- trigonal Sr3ScTi2O9 (P-3m1), v(Ti)^0 defect, cell size N_atoms = 30: r²SCAN average outward displacement of the defect's nearest neighbors 0.094 angstrom, largest displacement magnitude among host-lattice atoms 0.240 angstrom
- tetragonal Mg4LaIr2 (P42/mnm): PET-OMat-S (machine-learned potential) lowest zone-centre optic mode frequency (negative when imaginary) 63.57 cm⁻¹
- triclinic CuSbS2 (P-1), v(S)^0 defect (4-fold site), 32-atom cell, chemical potentials of the pure elements: r2SCAN+D3(BJ)-ATM ΔEf 1.51 eV
- Ti3Cu2Al4 (C2/m), (001) surface, 13.5 Å film: DFT-LDA (remark: doubtful: it includes the strain energy of another functional's geometry) surface energy 2.02 J/m²
- CdHg4Zn3Te8 (Cmm2), Li substituting for Zn (site 2 of 2), 1 in 6: HSE theoretical largest gap near EF 0.923 eV, theoretical electronic gap between occupied and empty levels 0.000 eV
- tetragonal Ca4RhPd3 (P4/mmm), Rh(Pd)^0 defect (site 2 of 3), 32-atom cell, chemical potentials of the pure elements: GGA-PBEsol ΔEf 0.81 eV
- Zr6AlAs2, (10-10) film, about 13 Å thick (on the ordered crystal's own axes), with Hf for the outermost Zr: HISS electron work function 3.49 eV
- monoclinic BaO6Br2 (C2/c), v(O)^0 defect (site 2 of 3), cell size N_atoms = 36: GGA-PBEsol theoretical largest gap near EF 2.562 eV, theoretical electronic gap between occupied and empty levels 2.562 eV
- BaVRuO6 (P312): r²SCAN (remark: not the ground state; doubtful) electron effective mass m* 1.43 m₀
- HfZr2Ti5N8 (R3m), C substituting for N (site 3 of 8), 4.17% C: r²SCAN density of states N(E) averaged over approximately EF ± 0.4 eV 0.378 states/eV per atom
- Pb3TeO4I2 (C2), neutral O vacancy, 30-atom cell: r²SCAN average outward displacement of the defect's nearest neighbors -0.148 angstrom, largest displacement magnitude among host-lattice atoms 0.364 angstrom
- orthorhombic ordered Hf1.5Zr0.5Co (Pmc21): HSE (remark: doubtful: it includes the strain energy of another functional's geometry) formation energy per atom -0.09 eV per atom